[r²SCAN] CeO2 (space group Fm-3m), fluorite-type structure, in shear on (001) along [100], other stresses relaxed (remark: past the first instability in r2SCAN): shortest Ce-O distance (among the unstrained crystal's neighbours, at the highest stress) = 2.18 Å, longest Ce-O distance (among the unstrained crystal's neighbours, at the highest stress) = 2.82 Å, shortest O-O distance (among the unstrained crystal's neighbours, at the highest stress) = 2.72 Å, longest O-O distance (among the unstrained crystal's neighbours, at the highest stress) = 3.14 Å